alpha-cristobalite SiO2 (101) surface, single silanol coverage 4.9 /nm², reaction O-ZnMe* + H → O-Zn(CH2)* + H2 (hydrogen abstraction by a radical; following O-H* + ZnMe2 → O-ZnMe* + CH4; the grafted Zn is bonded to one O of the surface), periodic surface cell, 1.63 nm² by r2SCAN+rVV10 (remark: not checked against measurements) -> Ea (relative to the adsorbed state) 0.19 eV, energy of the transition state above the separated reactants 0.10 eV, backward barrier from the adsorbed products 0.35 eV, overall reaction barrier, maximum energy rise from any state to a subsequent state, including product desorption 0.19 eV